Formula	Symmetry	Theory	Remark	Highest-frequency Γ mode without LO–TO splitting [cm^-1]
trigonal HfZr2CN2	P3m1, No. 156	PET-MAD-S 1.6 (machine-learned potential)	without LO-TO splitting	566
B1 lanthanum monoarsenide	-	r2SCAN	without LO-TO splitting	121
HfPd2In	Fm-3m	PET-OMAD-S (machine-learned potential)	without LO-TO splitting	155
B2 PdCu	-	PBE	without LO-TO splitting	210
rock salt hafnium monoboride	-	PET-OMAD-S (machine-learned potential)	without LO-TO splitting	494
HfNbSi2	P4/mmm	PBEsol	without LO-TO splitting	388
NiAgCu2	P4/mmm	AM05	without LO-TO splitting	259
hexagonal MoSiC2	P63mc, No. 186	PBEsol	without LO-TO splitting	777